Computed values

AlGa4YN6 in P3m1
functional: DD-PBE0
calculated direct band gap: 3.187 eV

palladium diphosphide in C2/c
functional: GLLB-SC
calculated direct band gap: 1.083 eV

4H-zinc sulphide, (0001) in-plane biaxial strain of +1.2%
functional: MN15
calculated direct band gap: 4.851 eV
lab value: unstrained ZnS (4H, P63mc): band gap = 3.85 eV

AlInCu2Se4 in I-4, (001) in-plane biaxial strain of +0.75%
functional: HSE06 hybrid DFT
calculated direct band gap: 1.476 eV
E_strain: 0.576 meV/atom
⟨σ∥⟩ (tension positive): 0.515 GPa